DFT results

We ran HSE06 on an Ir$_\text{Mg}$ center in CdMg$_3$Te$_4$ (P-43m) (ordered phase of the alloy) and found that its zero-phonon line for hole capture in charge state -1 is 2.02 eV, its relaxation energy E$_{rel}$ (hole capture, initial charge -1) is 0.35 eV, its average phonon energy for hole capture in charge state -1 is 15 meV, its lower-bound Huang-Rhys factor for capture of a hole by the defect with charge -1 is 23.2, its classical barrier for nonradiative hole capture in charge state -1 is 1.98 eV and its luminescence band maximum for radiative capture of a hole by the defect with charge -1 is 1.67 eV.
When the etch step (*Si)2(*SiH)Si• + CF4(g) → (*Si)2(*SiH)SiF + CF3(g) (the dangling bond taking F from CF4) on (2×1) Si(100) with one hydrogen atom chemisorbed on each atom of the surface dimers (simulation box with 1.18 nm² in-plane area) is calculated with r2SCAN+rVV10 (remark: this method missed its lab check on barriers; semilocal DFT tends to lower or remove radicals' barriers), the energy barrier from the adsorbed reactants to the transition state is 1.31 eV, the saddle-point energy relative to the separated-reactant asymptote is 1.13 eV, the E(TS) − E(adsorbed products) is 1.57 eV and the ΔE$_{overall}$ (maximum of later-state minus earlier-state energy, incl. desorption) is 1.31 eV.
When the band of the symmetric N-H stretch of NH2 bonded to Hf (one mode per cell) at the reacting site after the step O-HfBr3* + NH3 → O-HfBr2(NH2)* + HBr (earlier: HfBr4 binds at O-H and loses Br as HBr) on α-cristobalite SiO$_2$(101) surface with 4.9 single silanol groups per nm² (computational cell 1.6 nm² in area) is calculated with PBEsol (remark: not checked against measurements; another conformer than in r2SCAN+rVV10; the product may have lower forms; rough, from few k-points), the per-cell infrared absorption intensity summed over x and y in the surface plane is 46 km/mol.
When adsorbed W(CO)$_6$ on an isolated S-deficient MoS$_2$ monolayer, one out of every 16 upper-face S atoms being absent (coverage 0.72 per nm², reacted: split into WC5O5 (unbound) and CO (on Mo), 1 W-C bond opened and 1 W-O bond formed) is calculated with HSE06-D3//r2SCAN+rVV10 (remark: not checked against measurements; other products may be lower), the reactive adsorption energy relative to the gas-phase molecule (negative = exothermic) is -1.13 eV.